With AM05, we obtain for fluorite-type CoSi2 ((001) biaxial strain, ε = -1.5%) (remark: without LO-TO splitting) a highest phonon wavenumber at q = 0 (without LO–TO splitting) of 376 cm^-1.